1. monoclinic Ir₈RhTi₃ (P2/m, no. 10): HSE12s mean atomic volume 14 A^3/atom
2. orthorhombic TaLa₂N₃O (Immm, no. 71), (100) surface, slab thickness = 4.0 Å: HISS conduction band minimum below the vacuum level 1.1 eV
3. InGaAsSb (P4mm), (110) surface, 10.8 Å film: r2SCAN+SOC surface energy γ 0.2 J/m2
4. tetragonal CrTi₄N₄ (I4/m, no. 87): r2SCAN ΔH_f -1.6 eV/atom
5. tetragonal RhMo₄V₅ (P4/mmm, no. 123), (110) surface, slab thickness = 6.4 Å: HSE06 (remark: doubtful: it includes the strain energy of another functional's geometry) surface energy γ 3.0 J/m2
6. orthorhombic ordered CdS₀.₆₂₅Se₀.₁₂₅Te₀.₂₅ (Pmm2, no. 25), Cu-on-Cd substitution (site 1 of 6), 1 in every 16 substituted: r2SCAN lattice constant a 4.252 Å, length of lattice vector b 8.472 Å, c 12.18 Å, average distance from the dopant site to its 4 nearest neighbors 2.466 Å, volume change per atom -2.223 %
7. TaW3N4 (Pmm2): HSE06 average DOS within approximately ±0.4 eV of the Fermi level 0.361 states/eV per atom
8. rhombohedral AgAuMgSr (R3m, no. 160), (112̄0) surface, slab thickness = 9.4 Å: HSE06 (remark: doubtful: it includes the strain energy of another functional's geometry) surface energy γ 0.7 J/m2
9. rhombohedral Al₂Zn₃Te₆ (R3, no. 146), neutral Zn vacancy, pure-element reservoirs, 33-atom supercell: MACE-MPA-0 (machine-learned potential) defect formation enthalpy ΔH_f 1.5 eV
10. monoclinic Ga₃Cu₁₁ (Pm, no. 6), Cd-on-Ga substitution (site 1 of 2), 1 in every 6 substituted: HSE06 average DOS within approximately ±0.4 eV of the Fermi level 0.240 states/eV per atom
11. orthorhombic Zn₂Cu₅Au (Pbam, no. 55), Ag-on-Au substitution, 1 in every 4 substituted: SevenNet-l3i5 (machine-learned potential) substitution energy 0.4 eV
12. tetragonal ordered Cs₁.₅Rb₀.₅Te (P4̄m2, no. 115): r2SCAN lattice constant a 6.273 Å, c 8.867 Å
13. KInIBr2 (P1): LDA (remark: doubtful: it includes the strain energy of another functional's geometry) alloy formation enthalpy from the R3 parent compounds KInI₃ and KInBr₃ 3.429 meV atom⁻¹
14. 2H-NbS₂ (P6₃/mmc, no. 194): LDA average DOS within approximately ±0.4 eV of the Fermi level 0.713 states/eV per atom
15. orthorhombic ordered ZrI₂.₅Br₀.₅ (Amm2, no. 38): HSE06+D3(BJ) (remark: doubtful: it includes the strain energy of another functional's geometry) ΔH_f -1.5 eV/atom
16. orthorhombic Co₅Mn₆Ge (Cmmm, no. 65): PBEsol (remark: without LO-TO splitting) highest-frequency Γ mode without LO–TO splitting 316 cm⁻¹
17. monoclinic Ga₅In₂P₄As₃ (Cm, no. 8), neutral P vacancy (site 3 of 4), 28-atom host supercell: r2SCAN average outward displacement of the defect's nearest neighbors -0.124 Å, maximum host-atom displacement 0.522 Å
18. orthorhombic ordered In₄.₅Ga₀.₅Pb (Pmmm, no. 47): PET-OMAD-S (machine-learned potential) (remark: doubtful: it relaxed to a cell whose proportions differ from the given one's by over 8%) mean atomic volume 26 A^3/atom
19. orthorhombic TiBaO₃, Cd-on-Ti substitution, 1 in every 8 substituted: SCAN+rVV10 (remark: doubtful: the moment doesn't fit the electron count, so bands are partly filled on this k-mesh) net spin magnetisation per cell 1.356 Bohr magnetons, largest local spin magnetic moment μ_spin 0.149 Bohr magnetons
20. monoclinic ordered PbSe₀.₅Te₀.₅ (C2/m, no. 12), neutral Se antisite on the Pb site (site 1 of 2), pure-element reservoirs, 36-atom supercell: revTPSS (remark: doubtful: it includes the strain energy of another functional's geometry) defect formation enthalpy ΔH_f 1.8 eV
21. Hf3AlCN (P-3m1), neutral Hf interstitial, 48-atom cell: r2SCAN average DOS within approximately ±0.4 eV of the Fermi level 0.329 states/eV per atom
22. Au3Zn13 (Amm2), neutral Zn vacancy (site 1 of 7), 32-atom cell: r2SCAN average DOS within approximately ±0.4 eV of the Fermi level 0.270 states/eV per atom
23. K3YCl6 (R-3), neutral Cl interstitial, 30-atom cell, from the pure elements: HSE06 (remark: doubtful: it includes the strain energy of another functional's geometry) defect formation enthalpy ΔH_f 0.9 eV
24. tetragonal BiZrHf (I4mm, no. 107), (100) surface, slab thickness = 11.2 Å: r2SCAN work function φ 3.7 eV
25. triclinic Ga₇PSb₆ (P1, no. 1), neutral Sb vacancy (site 1 of 6), 28-atom host supercell: PBEsol+D3(BJ) calculated highest occupied to lowest unoccupied eigenvalue gap 0.000 eV
26. Zr2SSeTe2 (Pm), sheet, 4 layers: r2SCAN+rVV10+SOC work function φ 5.0 eV
27. Ta2BP (P63/mmc), (11-20) surface, 5.0 Å film: HSE06 work function φ 4.4 eV
28. orthorhombic AlAu₂Sr₂ (Fdd2, no. 43), (100) surface, slab thickness = 8.1 Å: HSE06 average DOS within approximately ±0.2 eV of the Fermi level 0.411 states/eV per atom
29. orthorhombic RhSr₂BaO₅ (Immm, no. 71), (010) surface, slab thickness = 11.9 Å: PBEsol surface energy γ 1.4 J/m2
30. tetragonal Ag₅AuTe₈ (I4̄, no. 82), neutral native Ag interstitial, 28-atom host supercell: HSE06 calculated highest occupied to lowest unoccupied eigenvalue gap 0.000 eV
31. triclinic Sn₄Au₂Co (P1̄, no. 2): optB88-vdW average DOS within approximately ±0.4 eV of the Fermi level 0.522 states/eV per atom
32. La3Bi2Te (P-3m1): MACE-MPA-0 (machine-learned potential) lowest optical phonon frequency at Γ (imaginary shown as negative) 57.82 cm⁻¹